Compound, System, Method, Remark, Al 2p3/2 core-level shift with respect to the substrate line [eV], Initial-state contribution to the substrate-referenced aluminum 2p3/2 binding-energy shift [eV], "Al 2p3/2 XPS shift due to final-state effects, measured from the substrate's own peak [eV]"
pristine α-Al2O3(0001), "surface Al atom (bonded to 3 O, and to C of the adsorbate; 0.6 Å above the adsorbate-free surface's top heavy atom) beside reacted ZnMe2 (split into CH3Zn (on O) and CH3 (on Al)), coverage 0.73 × 10¹⁴ cm⁻²", r²SCAN ΔSCF on r²SCAN+rVV10 geometries, "its lab check passed, but had no case like this; other products may be lower", -1.39, -1.67, 0.28